Computed values

DFT-r2SCAN run on Mg3Rh4B2 in P2/m finished: cell volume per atom = 13.0 Å^3/atom
DD-r2SCANH with spin-orbit coupling run on Be2PbSnP4 in I-4 finished: DD-r²SCANH direct–fundamental gap difference E_g,dir − E_g = 0.34 eV
DFT-PBEsol run on Ti4Ga2AlGe5 in I-4m2 finished: magnetic moment = 0.00 μB/atom
DFT-r2SCAN run on Ti3GeN2 in P63/mmc finished: r2SCAN full-QHA average linear CTE at 300 K = 9.5 10⁻⁶/K, r²SCAN fraction of the positive part of CTE(300 K) compensated by modes with γ_i < 0 = 0.00 %
DFT-r2SCAN run on Ta4MoC4 in I4/m finished: heat of formation = -0.62 eV atom⁻¹
DFT-HSE06 run on ZrTeS in P3m1 finished: calculated smallest direct band-gap energy E_g,dir = 0.85 eV, calculated band-gap energy (incl. SOC) = 0.00 eV
DFT-r2SCAN run on Sr14Nb6O29(10-1) in P1 (remark: perhaps lowered by a distortion) finished: surface energy γ = 0.91 J/m2
DFT-r2SCAN run on Bi15Mg32TaO72 in P3 finished: magnetic moment = 0.00 μB/atom
DFT-r2SCAN run on SrCeO3 in Pnma, (112) surface finished: surface energy γ = 0.93 J/m2
r2SCAN+rVV10 run on chromium selenide bromide in Pmmn (remark: the magnetic order is undecided) finished: magnetic moment = 1.00 μB/atom
DFT-r2SCAN run on W2Ni3Pt4 in C2/m finished: density = 17.84 g/cc, formation energy with respect to competing phases = -10 meV atom⁻¹, cohesive energy of the solid = 6.10 eV atom⁻¹, DOS(E_F) = 0.44 per eV per atom
DFT-r2SCAN run on Ag3Zn(201) in Cmce finished: ΔE_ads of undissociated H2O at the r²SCAN level = -0.29 eV
r2SCAN+rVV10 run on sillenite Bi12GeO20 finished: shear elastic modulus = 37 GPa, modulus of elasticity = 94 GPa [measured: shear modulus = 32 GPa, Young's modulus = 82 GPa]
r2SCAN+rVV10 run on NaRhSe2 in R-3m finished: calculated bandgap energy = 0.88 eV
the study of adsorption in HSE06+D4 (starting from r2SCAN's structures) run on Sc4N3(01-18) in R-3m finished: E_ads(H) from HSE06+D4 = -0.73 eV
r2SCAN+rVV10 run on ordered Cd0.2Zn0.8Se in R3m finished: shear elastic modulus = 25 GPa, modulus of elasticity = 66 GPa
HSE06 with spin-orbit coupling where it matters, at 300 K run on Ba2SrIn2O6 in I4/mmm finished: electron density-of-states effective mass (HSE06) = 0.38 m_e
DFT-r2SCAN run on Ba2NiSn6(10-10) in P-3m1, without spin polarization finished: surface energy γ = 0.37 J/m2
DFT-r2SCAN run on Li2SrGeS4 in I-42m finished: magnetic moment = 0.00 μB/atom
DFT-r2SCAN run on Ba3Co2O7 in Ccce finished: shear elastic modulus = 54 GPa, modulus of elasticity = 137 GPa
r2SCAN+U+rVV10 run on Ca2VO3 in P-3m1 finished: magnetic moment = 0.00 μB/atom
r2SCAN+rVV10 run on Sr6Zn2O in P21/c finished: shear elastic modulus = 14 GPa, modulus of elasticity = 35 GPa
r2SCAN+rVV10 run on ZnIn2SnSb4 in I-42m finished: relative area of the {001} form in the equilibrium morphology = 1.2 %
HSEsol run on BiGeTe3 in P-31m finished: calculated bandgap energy = 0.75 eV
DFT-PBEsol run on Zr3AsTe3 in P21/m finished: magnetic moment = 0.00 μB/atom
r2SCAN+rVV10 run on PbZrO4 in Cmmm finished: density = 7.51 g/cc, formation energy with respect to competing phases = 46 meV atom⁻¹, cohesive energy of the solid = 5.78 eV atom⁻¹
DFT-r2SCAN run on La3Ni2Cu3 in Cmcm finished: heat of formation = -0.22 eV atom⁻¹
DFT-r2SCAN run on Cu7Au5 in P4/mmm finished: heat of formation = -0.04 eV atom⁻¹
DFT-r2SCAN run on Fe2WO6(110) in P42/mnm finished: ionization potential (IP) = 7.45 eV
G0W0@r2SCAN run on lead carbodiimide in Pnma finished: calculated QP gap at the G0W0 level = 2.95 eV
DFT-r2SCAN run on KPd2Sn in R-3m finished: shear elastic modulus = 16 GPa, modulus of elasticity = 43 GPa
DFT-r2SCAN run on Ba3Co8Rh2O17 in R-3m finished: cell volume per atom = 11.3 Å^3/atom